Crystal, Case, Theory, Remark, ¹⁷O NMR quadrupolar coupling parameter C_Q [MHz]
"a-InGaZnO₄ (low density, 5.24 g/cc)", "O atom (bonded to 2 Ga and 1 Zn; 2.71 Å from the defect) at an O vacancy holding two H (charge +2; as one H on metal and a hydroxyl; the missing O was bonded to 2 Ga and 1 Zn; nearest metals Ga at 1.7 Å, Ga at 1.9 Å, In at 4.0 Å, Ga at 4.0 Å and Zn at 4.2 Å)", LAK on r2SCAN geometries, such values missed their lab check; a learned potential made the glass, 4.41